one Ag-for-Si substitution 1.5 Å deep in IrSi(011) with Si termination (c > a > b cell setting) was studied in BEEF-vdW on rescaled rev-vdW-DF2 geometries (remark: the same calculation in rev-vdW-DF2 missed its lab check on pure metals; metastable, as the impurity lies lower away from the site), where its substitutional formation energy E_form (Ag supplied by solid silver, Si removed to solid silicon) equals 3.49 eV.
Within r²SCAN+rVV10 on rescaled rev-vdW-DF2 geometries, the ScSi(010) slab with one O atom substituted at the Si site 5.4 Å below its Sc-terminated surface (axes c < a < b, O relaxes off the site) (remark: the same calculation in rev-vdW-DF2 missed its lab check on pure metals) is found to have an energy to replace one silicon atom with oxygen, using gaseous H2O minus H2 as the source and solid silicon as the sink of 0.06 eV.